DFT results

We ran r2SCAN+rVV10 on Ti2HfO6 (P2_1/c, no. 14) and found that its net magnetic moment is 0.00 μB/atom.